Simulation summary

Task: estimate the r²SCAN+rVV10//rev-vdW-DF2 result for cyclo[CH$_{2}$CH$_{2}$CH$_{2}$CH$_{2}$CH$_{2}$]* → cyclo[CH$_{2}$CH$_{2}$CH$_{2}$CH$_{2}$CH]* + H* on δ-Ni$_{2}$Si(100) with Ni termination, lattice axes ordered b < a < c (remark: the same calculation in rev-vdW-DF2 missed its lab check).
Answer: forward barrier E$_{a}$,fwd, referenced to the adsorbed reactant 0.82 eV and apparent activation barrier, referenced to the gas-phase reactant 0.02 eV

Task: estimate the r²SCAN+rVV10 result for a shorted capacitor of wurtzite Al0.67Sc0.33N (0001) between V(001) electrodes (8 cation planes thick, ordered alloy with zigzag chains of the rarer cation, bcc V strained to fit the film, single domain, at the interface that the polarization points away from) (remark: not checked against measurements; the electrode is strained by up to 5.4%; an interface reacted).
Answer: interface distance d from the film's terminal cations to the electrode's first atomic layer 2.32 Å, rumpling of the electrode's first atomic plane 0.40 Å, Bader charge per unit area of the electrode half nearer the interface 7.84 e/nm², average Bader charge of the film's outermost N atoms -1.97 e and Δz$_{max}$ of the film's N beyond its outermost cations 2.23 Å

Task: estimate the r²SCAN on r²SCAN+rVV10 geometries result for a free-standing (11-20) film of 10 cation layers cut from wurtzite (P63mc) ZnO (with 3 H2O taken up on each face per 29 Å² cell) (remark: not checked against measurements; some molecules are loosely bound and turn easily; sensitive to the arrangement of H).
Answer: vacuum-level difference ΔE$_{vac}$ between the two sides (absolute value) 0.01 eV

Task: estimate the ωB97M-V//ωB97X-D3(BJ) result for the gas-phase dissociation Mo(EtCp)(NO)⁻ → Mo(NO) + EtCp⁻ (remark: not checked against measurements; spin-contaminated).
Answer: energy of dissociation at 0 K 3.27 eV